compound; space group; method; result
K4SnSb2F14; P-1; r2SCAN with spin–orbit coupling; "valence-band spin splitting 0.00 meV; valence-band spin-splitting constant 0.00 eV Å; conduction-band spin splitting Δc 0.00 meV; spin-splitting coefficient αCB 0.00 eV Å"
CuAu2InO6; C2/c; r2SCAN with spin–orbit coupling; "valence-band spin splitting 0.00 meV; valence-band spin-splitting constant 0.00 eV Å; conduction-band spin splitting Δc 0.00 meV; spin-splitting coefficient αCB 0.00 eV Å"
Rb2K3TcO6; C2/m; r2SCAN with spin–orbit coupling; "valence-band spin splitting 0.00 meV; valence-band spin-splitting constant 0.00 eV Å; conduction-band spin splitting Δc 0.00 meV; spin-splitting coefficient αCB 0.00 eV Å"
Ga2TeSe2; I4_1md; r2SCAN with spin–orbit coupling; "valence-band spin splitting 0.00 meV; conduction-band spin splitting Δc 1 meV; spin-splitting coefficient αCB 0.13 eV Å"
C19H12BrN; P-1; r2SCAN with spin–orbit coupling; "valence-band spin splitting 0.00 meV; valence-band spin-splitting constant 0.00 eV Å; conduction-band spin splitting Δc 0.00 meV; spin-splitting coefficient αCB 0.00 eV Å"
SrCaZnP2; Cmc2_1; r2SCAN with spin–orbit coupling; "valence-band spin splitting 0.00 meV; conduction-band spin splitting Δc 5 meV"
CsNa(ClO3)2; C2/c; r2SCAN with spin–orbit coupling; "valence-band spin splitting 0.00 meV; valence-band spin-splitting constant 0.00 eV Å; conduction-band spin splitting Δc 0.00 meV; spin-splitting coefficient αCB 0.00 eV Å"
Ga3O3N; R-3m; r2SCAN with spin–orbit coupling; "valence-band spin splitting 0.00 meV; valence-band spin-splitting constant 0.00 eV Å; conduction-band spin splitting Δc 0.00 meV; spin-splitting coefficient αCB 0.00 eV Å"
ordered Na0.5Li0.5BeF3; C2/c; r2SCAN with spin–orbit coupling; "valence-band spin splitting 0.00 meV; valence-band spin-splitting constant 0.00 eV Å; conduction-band spin splitting Δc 0.00 meV; spin-splitting coefficient αCB 0.00 eV Å"
Fr2GeTe3O12; R-3m; r2SCAN with spin–orbit coupling; "valence-band spin splitting 0.00 meV; valence-band spin-splitting constant 0.00 eV Å; conduction-band spin splitting Δc 0.00 meV; spin-splitting coefficient αCB 0.00 eV Å"
KLi2BN2; I4/mmm; r2SCAN with spin–orbit coupling; "valence-band spin splitting 0.00 meV; valence-band spin-splitting constant 0.00 eV Å; conduction-band spin splitting Δc 0.00 meV; spin-splitting coefficient αCB 0.00 eV Å"
Na5Li3Ti5O14; P1; r2SCAN with spin–orbit coupling; "valence-band spin splitting 0.00 meV; conduction-band spin splitting Δc 0.00 meV"
Li3Zn(CO3)(PO4); P2_1; r2SCAN with spin–orbit coupling; "valence-band spin splitting 1 meV; conduction-band spin splitting Δc 0.00 meV"
YBiTe3; R3m; r2SCAN with spin–orbit coupling; "valence-band spin splitting 150 meV; conduction-band spin splitting Δc 340 meV; spin-splitting coefficient αCB 3.6 eV Å"
LiAuF6; R-3; r2SCAN with spin–orbit coupling; "valence-band spin splitting 0.00 meV; valence-band spin-splitting constant 0.00 eV Å; conduction-band spin splitting Δc 0.00 meV; spin-splitting coefficient αCB 0.00 eV Å"
BiSbS3; Pnma; r2SCAN with spin–orbit coupling; "valence-band spin splitting 0.00 meV; valence-band spin-splitting constant 0.00 eV Å; conduction-band spin splitting Δc 0.00 meV; spin-splitting coefficient αCB 0.00 eV Å"
C16H11FO4; P-1; r2SCAN with spin–orbit coupling; "valence-band spin splitting 0.00 meV; valence-band spin-splitting constant 0.00 eV Å; conduction-band spin splitting Δc 0.00 meV; spin-splitting coefficient αCB 0.00 eV Å"
C14H14O4; P-1; r2SCAN with spin–orbit coupling; "valence-band spin splitting 0.00 meV; valence-band spin-splitting constant 0.00 eV Å; conduction-band spin splitting Δc 0.00 meV; spin-splitting coefficient αCB 0.00 eV Å"
La[B(OH)4](SO4)·H2O; P-1; r2SCAN with spin–orbit coupling; "valence-band spin splitting 0.00 meV; valence-band spin-splitting constant 0.00 eV Å; conduction-band spin splitting Δc 0.00 meV; spin-splitting coefficient αCB 0.00 eV Å"
K2AlH4F; P4/mmm; r2SCAN with spin–orbit coupling; "valence-band spin splitting 0.00 meV; valence-band spin-splitting constant 0.00 eV Å; conduction-band spin splitting Δc 0.00 meV; spin-splitting coefficient αCB 0.00 eV Å"
C16H14F3N5O; P2_1; r2SCAN with spin–orbit coupling; "valence-band spin splitting 0.00 meV; conduction-band spin splitting Δc 0.00 meV"
Cs2NaAl3F12; R-3m; r2SCAN with spin–orbit coupling; "valence-band spin splitting 0.00 meV; valence-band spin-splitting constant 0.00 eV Å; conduction-band spin splitting Δc 0.00 meV; spin-splitting coefficient αCB 0.00 eV Å"
SrCaAuAs; F-43m; r2SCAN with spin–orbit coupling; "valence-band spin splitting 0.00 meV; valence-band spin-splitting constant 0.38 eV Å; conduction-band spin splitting Δc 31 meV; spin-splitting coefficient αCB 1.1 eV Å"
NaSrBO3; P21/c; r2SCAN with spin–orbit coupling; "valence-band spin splitting 0.00 meV; valence-band spin-splitting constant 0.00 eV Å; conduction-band spin splitting Δc 0.00 meV; spin-splitting coefficient αCB 0.00 eV Å"